WMo2 (P-3m1, no. 164), +1.5% uniaxial strain along [0001]; LDA (VWN); average DOS within approximately ±0.2 eV of the Fermi level 0.572 states/eV per atom; Fermi-surface average of v_F 7.521 10⁵ m/s
GaB3N2Sb2 (Pmm2); LDA; average DOS within approximately ±0.2 eV of the Fermi level 0.100 states/eV per atom
TiVP2S6, 2D form, +1.6% biaxial strain in its plane; LDA; average DOS within approximately ±0.2 eV of the Fermi level 0.316 states/eV per atom; spin polarisation near the Fermi level -92.74 %; maximum local spin moment 1.445 μB; ΔE vs. the undeformed cell 3.861 meV/atom; mean normal membrane stress (tension positive) 1.448 N/m
ordered Mn3Si0.5Sn0.5C (P4/mmm, no. 123), on the lattice of Mn6GaSnC2; LDA (VWN); average DOS within approximately ±0.2 eV of the Fermi level 0.743 states/eV per atom; spin polarisation near the Fermi level -35.72 %; maximum local spin moment 0.935 μB
TaTi4C5 (R-3m, no. 166); r2SCAN; average DOS within approximately ±0.2 eV of the Fermi level 0.208 states/eV per atom
SbNbBi2Br2 (P-6m2, no. 187); LDA; average DOS within approximately ±0.2 eV of the Fermi level 0.514 states/eV per atom
WMoN2 (Pmm2), +1% biaxial strain in the (010) plane; PBE; average DOS within approximately ±0.2 eV of the Fermi level 0.546 states/eV per atom; Fermi-surface average of v_F 5.244 10⁵ m/s; ΔE vs. the undeformed cell 3.951 meV/atom; half-trace of the in-plane stress tensor (compression negative) 6.235 GPa
ZrTiSi2 (Pmmm); WC; average DOS within approximately ±0.2 eV of the Fermi level 0.522 states/eV per atom; Fermi-surface average of v_F 4.406 10⁵ m/s